Computed values

- SrZnOTe [P6$_{3}$mc, no. 186], p-type transport: r2SCAN + spin-orbit coupling Seebeck coefficient α for a doping density of 1e+18/cm³ at 600 K 524 μV/K, Seebeck coefficient α for a doping density of 1e+19/cm³ at 600 K 328 μV/K, Seebeck coefficient α for a doping density of 1e+20/cm³ at 600 K 147 μV/K, Seebeck coefficient α for a doping density of 1e+21/cm³ at 600 K 44 μV/K
- Zr2Pd2InBi [I-42d], electrons: r2SCAN + spin-orbit coupling (remark: The undoped crystal's own electrons and holes change the coefficient by 10 μV/K or more up to 10¹⁹ per cm³ at 600 K and up to 10²⁰ at 900 K, and the second set's often at heavier doping and lower temperature too. Those values hang on the gap, and on giving electrons and holes the same relaxation time. HSE06 gives these bands a gap of 0.56 eV) Seebeck coefficient α for a doping density of 1e+18/cm³ at 600 K -256 μV/K, Seebeck coefficient α for a doping density of 1e+19/cm³ at 600 K -425 μV/K, Seebeck coefficient α for a doping density of 1e+20/cm³ at 600 K -255 μV/K, Seebeck coefficient α for a doping density of 1e+21/cm³ at 600 K -89 μV/K
- MgPSeS2 [C2/m], holes: r2SCAN + spin-orbit coupling Seebeck coefficient α for a doping density of 1e+18/cm³ at 600 K 695 μV/K, Seebeck coefficient α for a doping density of 1e+19/cm³ at 600 K 497 μV/K, Seebeck coefficient α for a doping density of 1e+20/cm³ at 600 K 301 μV/K, Seebeck coefficient α for a doping density of 1e+21/cm³ at 600 K 121 μV/K
- In2SiTe6 [C2/c], electrons: r2SCAN + spin-orbit coupling (remark: The undoped crystal's own electrons and holes change the coefficient by 10 μV/K or more up to 10¹⁹ per cm³ at 900 K, and the second set's often at heavier doping and lower temperature too. Those values hang on the gap, and on giving electrons and holes the same relaxation time. r2SCAN usually makes a gap too narrow. HSE06 gives these bands a gap of 1.22 eV) Seebeck coefficient α for a doping density of 1e+18/cm³ at 600 K -631 μV/K, Seebeck coefficient α for a doping density of 1e+19/cm³ at 600 K -434 μV/K, Seebeck coefficient α for a doping density of 1e+20/cm³ at 600 K -239 μV/K, Seebeck coefficient α for a doping density of 1e+21/cm³ at 600 K -62 μV/K
- Sr2SnTe2S2 [P21/m], electrons: HSE06 + spin-orbit coupling Seebeck coefficient α for a doping density of 1e+18/cm³ at 600 K -512 μV/K, Seebeck coefficient α for a doping density of 1e+19/cm³ at 600 K -316 μV/K, Seebeck coefficient α for a doping density of 1e+20/cm³ at 600 K -141 μV/K, Seebeck coefficient α for a doping density of 1e+21/cm³ at 600 K -51 μV/K
- Sb$_{2}$SiTe$_{4}$ [R$\bar{3}$m, no. 166], p-type transport: r2SCAN + spin-orbit coupling (remark: The undoped crystal's own electrons and holes change the coefficient by 10 μV/K or more up to 10¹⁸ per cm³ at 300 K, up to 10¹⁹ at 600 K and up to 10²⁰ at 900 K, and the second set's often at heavier doping and lower temperature too. Those values hang on the gap, and on giving electrons and holes the same relaxation time. r2SCAN usually makes a gap too narrow. HSE06 gives these bands a gap of 0.13 eV) Seebeck coefficient α for a doping density of 1e+18/cm³ at 600 K 80 μV/K, Seebeck coefficient α for a doping density of 1e+19/cm³ at 600 K 148 μV/K, Seebeck coefficient α for a doping density of 1e+20/cm³ at 600 K 195 μV/K, Seebeck coefficient α for a doping density of 1e+21/cm³ at 600 K 67 μV/K
- BaIn$_{2}$As$_{2}$ [P2/m, no. 10], electron carriers: r2SCAN + spin-orbit coupling (remark: The undoped crystal's own electrons and holes change the coefficient by 10 μV/K or more up to 10¹⁸ per cm³ at 900 K, and the second set's often at heavier doping and lower temperature too. Those values hang on the gap, and on giving electrons and holes the same relaxation time. r2SCAN usually makes a gap too narrow. HSE06 gives these bands a gap of 0.67 eV) Seebeck coefficient α for a doping density of 1e+18/cm³ at 600 K -340 μV/K, Seebeck coefficient α for a doping density of 1e+19/cm³ at 600 K -170 μV/K, Seebeck coefficient α for a doping density of 1e+20/cm³ at 600 K -85 μV/K
- AgGaTeSe [I2$_{1}$2$_{1}$2$_{1}$, no. 24], p-type transport: HSE06 + spin-orbit coupling Seebeck coefficient α for a doping density of 1e+18/cm³ at 600 K 559 μV/K, Seebeck coefficient α for a doping density of 1e+19/cm³ at 600 K 366 μV/K, Seebeck coefficient α for a doping density of 1e+20/cm³ at 600 K 196 μV/K, Seebeck coefficient α for a doping density of 1e+21/cm³ at 600 K 79 μV/K